Calculated properties

Crystal; Space group; System; Method; Remark; Result
SiHCl3 adsorbed on a clean amorphous InGaZnO4 surface; -; undissociated, 0.86 molecules/nm²; r2SCAN+rVV10; "partly dissociated, with a bond stretched by over 18%; one small patch, and a learned potential made the glass; at best metastable, as a reacted form is lower in r2SCAN+rVV10"; "net Bader charge of the adsorbate 0.28 e; vacuum energy level shift on adsorption 0.00 eV"
O3* → O2* + O* on Rh(111) precovered with 6.0 O/nm²; -; lateral cell area: 1.01 nm²; r2SCAN+rVV10//rev-vdW-DF2; "the same calculation in rev-vdW-DF2 missed its lab check on clean surfaces' barriers; an adsorbed state may be short-lived; it may split as it lands; the slab's lower magnetic state isn't used"; intrinsic activation energy of the surface step, from the adsorbed reactant 0.05 eV
bare Mo(110) surface; -; "Si atom (in SiH2; bonded to 2 H, and to 4 Mo of the surface) of the adsorbed product of the step SiH3* → SiH2* + H* (earlier: SiH4 dissociates at its bond to H), θ = 0.89 nm⁻²"; RPBE ΔSCF on r2SCAN+rVV10 geometries; "its lab check passed, but had no case like this; the product may have lower forms"; Si 2p3/2 XPS peak position on a Fermi-referenced binding-energy scale calibrated with one measured line 99.20 eV
Fe-doped m-Hf0.5Zr0.5O2 (P21/c), 6.25 cat% Fe, with 1.56% compensating O vacancies; -; cell and ions relaxed to zero stress, single Hf15Zr15Fe2O63 SQS cell; PBEsol; not checked against measurements; "pseudocubic lattice parameter, shortest axis 5.112 Å; second-longest pseudocubic lattice parameter 5.171 Å; longest cell edge in the pseudocubic setting 5.283 Å"
an isolated pair of neutral Pd and Ta atoms; -; lowest electronic state found, classical scattering by the repulsive part of the potential, Ta striking Pd at rest, by laboratory energy; scalar-relativistic r2SCAN; not checked against measurements; "cross-section for nuclear stopping at an energy of 270 eV 610 eV Å²; cross-section for nuclear stopping at an energy of 810 eV 1230 eV Å²; cross-section for nuclear stopping at an energy of 2700 eV 2460 eV Å²; cross-section for nuclear stopping at an energy of 8101 eV 4180 eV Å²"
Ru(0001) (clean) vs. a-SiO2 (4.1 OH nm⁻²); -; initial uptake of WCl5 with no inhibitor, precursor supplied at 10 Pa; transition-state theory on rev-vdW-DF2//r2SCAN+rVV10 (no better than guessing on published processes); "this method missed its lab check on sticking probabilities; first steps on ideal surfaces, not a film's selectivity; one patch of a glass that a learned potential made; the slab has a lower form; this approach missed its lab check on selectivity; uptake on Ru(0001) may be too high"; "log10 uptake rate on Ru(0001) minus log10 uptake rate on SiO2 at 250 °C 1.3; log10 uptake rate on Ru(0001) minus log10 uptake rate on SiO2 at 400 °C 2.0; log10 uptake rate on Ru(0001) minus log10 uptake rate on SiO2 at 550 °C 2.3"
hydroxylated α-Al2O3(0001), with 15.3 bridging OH per nm²; -; "Si atom (in ClH2Si; bonded to 2 H and Cl, and to O of the surface) of the adsorbed product of the step O-H* + SiH2Cl2 → O-SiH2Cl* + HCl, coverage 0.73 per nm²"; r2SCAN ΔSCF on r2SCAN+rVV10 geometries; "not checked against measurements; the product may have lower forms"; "binding-energy shift ΔE_B of the Si 2p3/2 level from that of Si bound to 2 H and 2 Cl in gaseous SiH2Cl2 -2.46 eV; initial-state ΔBE of Si 2p3/2 (reference: Si bonded to 2 H and 2 Cl in SiH2Cl2 vapor) -1.50 eV; final-state term of ΔE_B(Si 2p3/2) relative to Si coordinated to 2 H and 2 Cl in gaseous SiH2Cl2 -0.96 eV"
a Si dangling bond (backed by two C and one N) near the interface of nitrided SiO2 on 4H-SiC(11-20); -; 0.6 Å into the 4H-SiC from interface 1, total charge 0, reaction: Si-H + HF → Si-F + H2; HSE06; "one path at one site in one model; an end point may not be fully relaxed; the products have a lower arrangement; not checked against measurements"; product-state energy referenced to the isolated neutral passivated defect and gaseous HF -0.27 eV
Ag_4 cluster on the clean W-terminated WC(0001) surface; -; most stable configuration found, no reaction with the surface; PBEsol; "the same calculation in r2SCAN+rVV10 missed its lab check; a larger cell may hold a lower, longer shape"; "energy per atom to break the cluster up completely into isolated adatoms on the surface 0.10 eV; detachment energy of one atom to an isolated adatom 0.20 eV; formation energy per atom with respect to bulk metal -0.03 eV; average binding energy per atom of the supported cluster, free-atom reference (positive = bound) 3.12 eV; ΔE of fission into supported clusters of size 2 and 2 0.45 eV"
zincblende Si0.5Ge0.5; F-43m, no. 216; Va_Si, atomically ordered alloy, net magnetization 1 μB/cell (q = +1), 0 μB/cell (q = 0); HISS + one-dimensional multiphonon theory with HSE06 coupling; "the spin is unsure; a lower electronic state was found; the carrier changes its orbital on the way; from an extrapolated curve; near or past the s-wave limit, so it only shows fast capture; such values missed their lab check badly, and real capture can be far faster"; hole capture cross-section σ_p at 300 K via direct multiphonon emission, defect charge q = 0 before capture 1.9e-13 cm²
Lu2Ni12As7; P-6, no. 174; r2SCAN-relaxed structure; PBEsol + Boltzmann transport with a constant mean free path; not checked against measurements; "[ρ(B) − ρ(0)]/ρ(0) (orbital, B ⊥ J, mean of three axes, Bλ = 100 T nm) 2.8 %; [ρ(B) − ρ(0)]/ρ(0) (orbital, B ⊥ J, mean of three axes, Bλ = 1000 T nm) 87 %; orbital Δρ/ρ (B ∥ I, three-axis average, Bℓ = 100 T nm) 1.3 %; orbital Δρ/ρ (B ∥ I, three-axis average, Bℓ = 1000 T nm) 24 %"
Si; -; C_Si–Sb_Si, charge -1, atom: Si with 3 Si at 2.32 to 2.34 Å and 1 Sb at 2.56 Å, 2.6 Å from the defect; PBEsol ΔSCF on r2SCAN geometries; "such values missed their lab check; one k-point can split like atoms by about 0.3 eV; the frozen core may make Si's shifts 10 to 20% too large"; ΔE_B(Si 2p) relative to the perfect crystal -0.27 eV
reaction Ru(CH3)Cp(CO)2* + H* → RuCp(CO)2* + CH4* on Ru(0001); -; -; optB88-vdW//rev-vdW-DF2; this method puts whole depositions too far uphill; ΔE_r (each adsorbed species calculated separately) -0.80 eV
isolated neutral Sc–Sc atom pair; -; energetically lowest electronic state obtained; scalar-relativistic r2SCAN; -; "energy of the next electron configuration found above the lowest at 1.1 Å separation 0.69 eV; energy of the next electron configuration found above the lowest at 1.2 Å separation 0.39 eV; energy of the next electron configuration found above the lowest at 1.3 Å separation 0.24 eV; energy of the next electron configuration found above the lowest at 1.4 Å separation 0.15 eV; energy of the next electron configuration found above the lowest at 1.5 Å separation 0.08 eV; energy of the next electron configuration found above the lowest at 1.6 Å separation 0.10 eV"
W2N; I4_1/amd, no. 141; random distribution of nitrogen vacancies, 6.2 defects per 100 lattice sites, i.e. 19% of the N sublattice; PBEsol; -; "density 18.0 g/cm3; volume dilatation referred to a perfect lattice of as many sites (uncertain by no less than 0.5 percentage points) -2.0 %"
a free-standing (-111) film of 5 cation layers cut from monoclinic (P21/c) ZrO2; -; with 6 H2O taken up on each face per 44 Å² cell; r2SCAN+rVV10; not checked against measurements; "average bond length d_avg in cation layer 1 from the surface (mean of both sides of the slab) 2.152 Å; average bond length d_avg in cation layer 2 from the surface (mean of both sides of the slab) 2.142 Å; average bond length d_avg in cation layer 3 from the surface (mean of both sides of the slab) 2.141 Å"